Computed values

With r2SCAN, we obtain for Pb$_{2}$ZrS$_{4}$ [Pbam] an ε$_{elec}$ from r2SCAN of 9.00.
Calculations on Tl$_{2}$ThTe$_{3}$ [C2/m] with strained cells' stresses (r2SCAN+rVV10) yield a longitudinal modulus used as AMSET input of 51 GPa.